DFT results

| Compound | Space group | Theory | Excess of the least direct gap over the band gap by DD-r2SCANH [eV] |
|---|---|---|---|
| MgZn3Te4 | P-43m | DD-r2SCANH with spin-orbit coupling | 0.00 |
| LiIO3 | P63 | DD-r2SCANH with spin-orbit coupling | 0.02 |
| CaGeF6 | P-31c | DD-r2SCANH with spin-orbit coupling | 0.00 |
| pyrite-type PtP2 | Pa-3 | DD-r2SCANH with spin-orbit coupling | 0.39 |
| Mg5BaSb4 | I-4m2 | DD-r2SCANH with spin-orbit coupling | 0.00 |
| MgPb2TeO6 | R-3 | DD-r2SCANH with spin-orbit coupling | 0.00 |
| LuAgF4 | P3 | DD-r2SCANH with spin-orbit coupling | 0.03 |
| wurtz-stannite SnCdLi2S4 | - | DD-r2SCANH with spin-orbit coupling | 0.00 |
| Ta2PbCs2O7 | Imm2 | DD-r2SCANH with spin-orbit coupling | 0.63 |
| Th4SrO9 | I-4 | DD-r2SCANH with spin-orbit coupling | 0.17 |
| PbRb2O3 | Cmc2_1 | DD-r2SCANH with spin-orbit coupling | 0.01 |
| GaY2Na3O6 | C2/m | DD-r2SCANH with spin-orbit coupling | 0.00 |
| RbF·H2O | Cmce | DD-r2SCANH with spin-orbit coupling | 0.00 |
| Cu2Li4Se3 | I4/mmm | DD-r2SCANH with spin-orbit coupling | 0.00 |
| KTaO3 | Fd-3m | DD-r2SCANH with spin-orbit coupling | 0.20 |
| SrPa2O6 | I4/mmm | DD-r2SCANH with spin-orbit coupling | 0.00 |